First-principles data

| Formula | Space group | Case | Functional | Remark | Result | measured |
|---|---|---|---|---|---|---|
| MgNb₂Ir₃ | P4/mmm, no. 123 | neutral antisite iridium on the magnesium sublattice (Ir_Mg), 24-site supercell | r2SCAN+SOC | - | DOS near EF (about ±0.4 eV) 0.861 states/eV per atom | - |
| ThCr2Si2-type BaRu₂As₂(101) slab | - | 11.8 Å thick film | GGA-PBEsol | - | electron work function 4.27 eV | - |
| keithconnite (Pd₂₀Te₇) | - | - | vdW-DF3-opt2 | - | DOS near EF (about ±0.4 eV) 0.464 states/eV per atom | - |
| Co₂GaGe | Fm3̄m, no. 225 | - | HSE12s | - | computed band gap Eg 0.00 eV | - |
| YLuW2N6 | C2/c | - | SevenNet-l3i5 (machine-learned potential) | - | vt (polycrystal) 2.218 km/s; θD from the mean sound velocity 295.8 K | - |
| Y3NiCu2Al3 | P-62m | (10-10) surface, 6.0 Å film | HSEsol | doubtful | DOS near EF (about ±0.2 eV) 0.738 states/eV per atom | - |
| Pd₅Al₂ | P1̄, no. 2 | neutral antisite palladium on the aluminum sublattice (Pd_Al), supercell size: 28 atoms, chemical potential limit: Al-rich | GGA-PBEsol | - | energy of formation 3.01 eV | - |
| Nb₂V₂C₃ | R3m, no. 160 | boron-on-carbon substitution (B_C) (site 1 of 3), site fraction 1/12 | GGA-PBEsol | - | DOS near EF (about ±0.4 eV) 0.597 states/eV per atom | - |
| nickel monoselenide | R3̄m, no. 166 | 2D form, 1-layer-thick film | r²SCAN | - | computed band gap Eg 0.00 eV | - |
| VHf4TaC6 | P1 | neutral V-on-Hf antisite (site 3 of 4), 36-atom cell, from the pure elements | mBEEF | doubtful: it includes the strain energy of another functional's geometry | energy of formation 2.09 eV | - |
| Co₄Pd(112̄0) slab | R3̄m, no. 166 | 5.1 Å thick film | GGA-PBEsol | doubtful | spin polarisation near the Fermi level -72.43 % | - |
| Ge₆Si₅C | Cm, no. 8 | - | MS-PBEl | - | computed band gap Eg 0.00 eV | - |
| CuInS2 | Pnma | (100) surface, 19.2 Å film | r²SCAN | - | VBM depth below vacuum 5.91 eV | CuInS2 (I-42d): ionisation energy = 5.05 eV |
| Cs₂AgAuBr₆ | I4/mmm, no. 139 | - | MACE-MPA-0 (machine-learned potential) | - | atomic volume 37.0 Å³/atom | - |
| Hf₅Sb₄ | I4/m, no. 87 | - | r²SCAN | - | DOS near EF (about ±0.4 eV) 0.817 states/eV per atom | - |
| NaSr2TlCl6 | R3 | In substituting for Tl, 1 in 4 | SCAN+rVV10 | - | computed largest energy gap near the Fermi level 4.157 eV; computed electronic gap between occupied and empty levels 4.157 eV | - |